Computed values

formula & space group & system & method & remark & result \\
\hline
adsorbed Si$_3$H$_8$ → adsorbed SiH$_3$SiHSiH$_3$ + adsorbed H on Ni/Si-terminated NiSi(111) bearing 1.9 acac ligands per nm² & - & 1.54 nm² cell, acac: acetylacetonate & harmonic transition-state theory on RPBE//rev-vdW-DF2 & an adsorbed state may be short-lived; the reactant is unbound in this method, so this means little & log10 k$_{fwd}$ (s⁻¹) at 200 °C 8.5; log10 k$_{fwd}$ (s⁻¹) at 300 °C 9.2; log10 k$_{fwd}$ (s⁻¹) at 400 °C 9.7 \\
an adlayer of atomic F on Al-terminated D023-ZrAl3(110) & - & 1.47 nm² cell & rev-vdW-DF2 & lies above a mixture of thinner and denser layers in rev-vdW-DF2 & work function at an adsorbate density of 4.1 nm⁻² 4.42 eV; mean net charge per adsorbate from Bader analysis, coverage 4.1 per nm² -0.98 e; work function at an adsorbate density of 6.1 nm⁻² 4.62 eV; mean net charge per adsorbate from Bader analysis, coverage 6.1 per nm² -0.98 e \\
a shorted capacitor of polar (Pca21) Hf0.5Zr0.5O2 (001) between RuAl(110) electrodes & - & 8 cation planes thick, ordered alloy, CsCl-type RuAl strained to fit the film, abrupt single-domain model, polarization counted from cubic fluorite, with 1 O added for each outermost cation at its top interface, polarized away from the top interface & r²SCAN+rVV10 & not checked against measurements; an electrode reconstructed & out-of-plane polarisation at the film centre normalised to the bulk value 100 % \\
bixbyite indium oxide & Ia-3 & $\mathrm{Sn_{In}}$-$\mathrm{O_{i}}$, charge 0, spin 1/2, on the In site with 6 O at a mean 2.19 Å, about C1 symmetry, nucleus: In with 6 O at 2.12 to 2.28 Å, 2.53 Å from the atom with the most spin & DD-PBE0 on HSE06 geometries & this charge is never the stable one; the isotropic part lacks core polarization & ¹¹⁵In isotropic hyperfine constant -103 MHz; ¹¹⁵In dipolar hyperfine coupling T (A∥ = A$_{iso}$ + 2T) 3.39 MHz \\